Calculated properties

A Mg atom (bonded to 3 C, and to 3 Co of the surface) of intact adsorbed MgCp2 on bare (0001)-oriented cobalt surface (adsorbate coverage of 1.19 per nm²) was studied in RPBE ΔSCF on r2SCAN+rVV10 geometries (remark: its lab check passed, but had no case like this; partly dissociated, with a bond stretched by over 18%; its calibration, in a metal, may not carry over; at best metastable, as a reacted form is lower), where its BE(Mg 2p3/2) relative to the Fermi edge with single-line experimental calibration equals 50.06 eV.
Within PBEsol ΔSCF on r2SCAN+rVV10 geometries, a surface Mg atom (bonded to 5 O, and to N of the adsorbate; 0.1 Å above the adsorbate-free surface's top heavy atom; Mg-O 2.03 to 2.31 Å, Mg-adsorbate N 2.45 Å) beside intact adsorbed W(NtBu)2(NMe2)2 on bare MgO(100) (coverage 0.57 per nm²) (remark: its lab check passed, but had no case like this; its calibration, in a metal, may not carry over) is found to have a Mg 2p3/2 core ionization energy (relative to the vacuum level of the surface with no adsorbate, calibrated using one experimental peak) of 53.62 eV.
Within HSE06 ΔSCF on r2SCAN+rVV10 geometries, a Mg atom (in C5H5Mg; bonded to 5 C, and to 3 O of the surface) of the adsorbed product of the step O-H* + MgCp2 → O-Mg(C5H5)* + CpH on hydroxylated (001) surface of monoclinic HfO2 with 7.6 bridging OH groups per nm² (adsorbate coverage of 0.95 per nm²) (remark: its lab check passed, but had no case like this; its calibration, in a metal, may not carry over; the product may have lower forms) is found to have a Mg 2p3/2 core ionization energy (relative to the vacuum level of the surface with no adsorbate, calibrated using one experimental peak) of 55.04 eV.